According to GGA-PBEsol, ordered Hg$_{0.8}$Cd$_{0.2}$S (I-4m2) has a Hill shear modulus of 15.96 GPa, an E$_{Hill}$ of 44.00 GPa, a C11 of 88.42 GPa, a C12 of 39.00 GPa, a C13 of 54.50 GPa and a C33 of 70.39 GPa.
According to SevenNet-0 (machine-learned potential), Cd$_5$HgSe$_4$Te$_2$ (P3m1) has a Hill shear modulus of 9.74 GPa, an E$_{Hill}$ of 26.99 GPa, a C11 of 50.51 GPa, a C12 of 34.04 GPa, a C13 of 30.40 GPa and a C33 of 61.55 GPa.
At the rVV10 level, KLi$_2$Bi (Pmmn) shows a Hill shear modulus of 10.07 GPa, an E$_{Hill}$ of 24.88 GPa, a largest normal-mode wavenumber at the simulation cell's Brillouin-zone center of 363.1 cm^-1, a Voigt-Reuss-Hill Poisson ratio ν$_{VRH}$ of 0.235, a longitudinal sound speed in the polycrystalline material of 2.791 km/s and a polycrystalline shear wave velocity of 1.643 km/s.
At the SevenNet-l3i5 (machine-learned potential) level, TiNbNi (Fmmm) shows a Hill shear modulus of 38.81 GPa, an E$_{Hill}$ of 108.7 GPa, a Voigt-Reuss-Hill Poisson ratio ν$_{VRH}$ of 0.400, a longitudinal sound speed in the polycrystalline material of 5.668 km/s, a polycrystalline shear wave velocity of 2.312 km/s and a θ$_D$^el of 314.5 K.